DFT results

clean Co(0001), surface Co atom (bonded to 9 Co, and to Br of the adsorbate; 0.1 Å above the adsorbate-free surface's top heavy atom; one of 6 alike) beside reacted Br2 (split into 2 × Br (on Co)), surface concentration Γ = 1.19 nm⁻²; r2SCAN ΔSCF on r2SCAN+rVV10 geometries (remark: its calibration, in a metal, may not carry over; other products may be lower; about the mean of a spin-split line); Co 2p3/2 core-level binding energy relative to EF (calibrated against one experimental peak) 778.26 eV